HSE gives Ag3AuCd2Ge2S4Se4 (C2) an average distance from the Au site to its 4 nearest neighbors of 2.827 Å.

r²SCAN predicts that MgAu2SiS2TeSe (Cc) has an average distance from the Au site to its 4 nearest neighbors of 2.661 Å.

HSE gives Au2CdSiSe3Te (Cm) an average distance from the Au site to its 4 nearest neighbors of 2.689 Å.

HSE gives Au2B2S2TeSe (C2) an average distance from the Au site to its 4 nearest neighbors of 2.674 Å.